Simulation summary

germanium disulfide in I-42d, #122, Rh substituting for Ge, 1 in 10 | LDA | net spin moment of the cell 0.999 μB | largest spin moment on one atom 0.384 μB
polonium tetraiodide in P-1, #2, Se substituting for I (2-fold site), 1 in 24 | HLE16 | net spin moment of the cell 0.997 μB | largest spin moment on one atom 0.438 μB